First-principles data

At the LDA level, perovskite-phase SrTiO3 with Sn occupying 1 of the Ti sites in 8 formula units (cell relaxed at zero pressure) (remark: not checked against measurements) shows a formation energy relative to 0.875 perovskite SrTiO3 + 0.125 perovskite SrSnO3 of 22.3 meV per formula unit.